Simulation summary

crystal & symmetry & functional & result & measured \\
\hline
intermetallic LiY$_{12}$Co$_{6}$ & Im-3 & DFT (r2SCAN) & density 5.06 g/cc; signed distance to the hull of all other phases (positive above) 37 meV atom⁻¹; atomisation energy per atom 4.21 eV/atom; N(E$_{F}$) 0.94 per eV per atom & - \\
CdAlSbTe & R3m & r2SCAN+rVV10 & density 5.11 g/cc; signed distance to the hull of all other phases (positive above) 15 meV atom⁻¹; atomisation energy per atom 2.96 eV/atom & - \\
Ta$_{2}$As$_{4}$O$_{11}$ & P-1 & DFT (r2SCAN) & density 5.58 g/cc; signed distance to the hull of all other phases (positive above) 36 meV atom⁻¹; atomisation energy per atom 5.43 eV/atom & - \\
intermetallic Ti$_{5}$Ni$_{3}$ & P4/mmm & DFT (r2SCAN) & density 6.05 g/cc; signed distance to the hull of all other phases (positive above) 24 meV atom⁻¹; atomisation energy per atom 4.96 eV/atom; N(E$_{F}$) 0.80 per eV per atom & - \\
rock-salt SrO & Fm-3m & DFT (r2SCAN) & density 5.01 g/cc; signed distance to the hull of all other phases (positive above) -830 meV atom⁻¹; atomisation energy per atom 5.29 eV/atom & density = 4.99 g/cm³ (cubic, single crystal, 300 K), cohesive energy = 240 kcal/mol \\
MgNiSi2 & Cmcm & DFT (r2SCAN) & density 3.91 g/cc; signed distance to the hull of all other phases (positive above) 35 meV atom⁻¹; atomisation energy per atom 4.23 eV/atom; N(E$_{F}$) 0.30 per eV per atom & - \\
CaFe2O4-type magnesium aluminium oxide & - & DFT (r2SCAN) & density 3.95 g/cc; signed distance to the hull of all other phases (positive above) 90 meV atom⁻¹; atomisation energy per atom 6.06 eV/atom & MgAl2O4 (Fd-3m): density = 3.58 g/cm³ (293 K), cohesive energy = 6.101 eV per atom \\
La3As2O & Pnma & r2SCAN+rVV10 & density 6.24 g/cc; signed distance to the hull of all other phases (positive above) 33 meV atom⁻¹; atomisation energy per atom 5.84 eV/atom; N(E$_{F}$) 0.53 per eV per atom & - \\
Nd3PS3 & R3c & DFT (r2SCAN) & density 5.77 g/cc; signed distance to the hull of all other phases (positive above) 16 meV atom⁻¹ & - \\
ZrNbSi (zirconium niobium silicide) & I4/mmm & DFT (r2SCAN) & density 6.48 g/cc; signed distance to the hull of all other phases (positive above) 6 meV atom⁻¹; atomisation energy per atom 6.40 eV/atom; N(E$_{F}$) 0.45 per eV per atom & - \\
Cu2MnTe3 & Imm2 & DFT (r2SCAN) & density 5.87 g/cc; signed distance to the hull of all other phases (positive above) 61 meV atom⁻¹; atomisation energy per atom 3.17 eV/atom; N(E$_{F}$) 0.56 per eV per atom & - \\
Ti9SnO20 & C2/m & DFT (r2SCAN) & density 4.54 g/cc; signed distance to the hull of all other phases (positive above) 23 meV atom⁻¹; atomisation energy per atom 6.57 eV/atom & - \\
Zr2Se3 & R-3 & DFT (r2SCAN) & density 5.87 g/cc; signed distance to the hull of all other phases (positive above) 22 meV atom⁻¹; atomisation energy per atom 5.36 eV/atom; N(E$_{F}$) 0.41 per eV per atom & - \\
MoAlSi (molybdenum aluminum silicide) & I4mm & DFT (r2SCAN) & density 5.86 g/cc; signed distance to the hull of all other phases (positive above) 108 meV atom⁻¹; atomisation energy per atom 4.94 eV/atom; N(E$_{F}$) 0.68 per eV per atom & - \\
intermetallic Zr$_{6}$MnZn$_{5}$ & P4/mmm & DFT (r2SCAN) & density 6.98 g/cc; signed distance to the hull of all other phases (positive above) 26 meV atom⁻¹; atomisation energy per atom 3.99 eV/atom; N(E$_{F}$) 0.42 per eV per atom & - \\
Hf$_{2}$ZrN (hafnium zirconium nitride) & P6$_{3}$/mmc & DFT (r2SCAN) & density 10.96 g/cc; signed distance to the hull of all other phases (positive above) 88 meV atom⁻¹; atomisation energy per atom 6.76 eV/atom; N(E$_{F}$) 0.83 per eV per atom & - \\